DFT results

With HSE06 on r²SCAN geometries, we obtain for a Ga atom (bonded to 5 O; to 4 O without the defect; 3.76 Å from the defect) at an O vacancy with two H 4.0 and 5.8 Å away (charge +2; as one H on metal and a hydroxyl; the missing O was bonded to 3 Ga; the metals nearest to the vacant site are Ga at 2.1 Å, Ga at 2.2 Å, Ga at 2.6 Å, Ga at 2.8 Å and Ga at 3.0 Å) in amorphous In-Ga-O with In:Ga = 1:5 (remark: such values missed their lab check; a learned potential made the glass; includes a lasting rearrangement of the glass) a quadrupole coupling C_Q of ⁷¹Ga of 16.6 MHz.